formula	space group	functional	refractive index at 589 nm (E ⊥ c)	refractive index n in the crystallographic c direction at λ = 589 nm
rhombohedral OsFrF6	R-3, #148	r2SCAN shifted to the HSE06 gap	1.60	1.61